[PBE] ordered Zr₀.₅Ti₀.₅As (P6̄m2, no. 187), P6̄m2-type order, 9% pairs of dissimilar atoms (remark: doubtful: it includes the strain energy of another functional's geometry): energy relative to the P-6m2 order with 27% unlike pairs = 3.884 meV/atom